formula & case & functional & remark & integrated IR absorption intensity per cell, polarised along the surface normal [km/mol] \\
\hline
α-cristobalite SiO2(101) with 4.9 single silanols per nm² & band of the Si-O stretch of OH bonded to La and Si (mixed with the Si-O stretch of OH bonded to Si; one mode per cell) at the reacting site before the step La-O-H* + HfCl4 → La-O-HfCl3* + HCl (earlier: LaCp3 binds at O-H and loses Cp as CpH, then H2O replaces the grafted group's Cp with OH, releasing CpH (twice)), 1.6 nm² cell & r²SCAN+rVV10 & not checked against measurements; other bonds also changed, which the equation doesn't show & 10 \\